DFT results

1. trigonal CoCu₅Sn₆ (space group P3̄m1, No. 164), +1% uniaxial strain along [1-100]: PET-OMat-S (machine-learned potential) strain energy E_s 0.370 meV atom⁻¹, uniaxial stress σ (positive in tension) 0.612 GPa
2. rhombohedral Ti₄WC₅ (space group R3̄m, No. 166), +0.8% biaxial strain in the (0001) plane: MACE-MPA-0 (machine-learned potential) strain energy E_s 2.334 meV atom⁻¹, average in-plane stress (tensile positive) 4.514 GPa
3. Na3CoO3 (space group I-43m), -2.25% uniaxial strain along [001]: SevenNet-l3i5 (machine-learned potential) strain energy E_s 1.298 meV atom⁻¹, uniaxial stress σ (positive in tension) -1.194 GPa
4. PtSnS (space group P213), +3.38% shear strain between [110] and [001]: DFT (PBEsol) strain energy E_s 3.862 meV atom⁻¹, shearing stress 1.929 GPa
5. rhombohedral HgZnSSe (space group R3m, No. 160), +1% biaxial strain in the (0001) plane: DFT (PBEsol) strain energy E_s 1.464 meV atom⁻¹, average in-plane stress (tensile positive) 0.977 GPa
6. zinc-blende ZnSe (space group F-43m), -4.5% biaxial strain in the (001) plane, other dimensions held: DFT (PBE) strain energy E_s 42.85 meV atom⁻¹, average in-plane stress (tensile positive) -6.965 GPa
7. tetragonal Hf₄NbN₅ (space group I4/mmm, No. 139), +2.4% biaxial strain in the (100) plane, other dimensions held: DFT (PBE) strain energy E_s 24.21 meV atom⁻¹, average in-plane stress (tensile positive) 13.45 GPa
8. orthorhombic HfTiGe₂ (space group Pmma, No. 51), -3.6% uniaxial strain along [001], other dimensions held: DFT (PBE) (remark: doubtful) strain energy E_s 9.501 meV atom⁻¹, uniaxial stress σ (positive in tension) -4.847 GPa